crystal & space group & case & functional & quasi-particle gap from single-shot GW [eV] \\
\hline
ZrSn & F-43m & - & derived from G₀W₀@r2SCAN & 0.51 \\
Nb2TeSI2 & Imm2 & gap: G0W0, wavelength: 1064, thickness: 500 & derived from G₀W₀@r2SCAN & 0.68 \\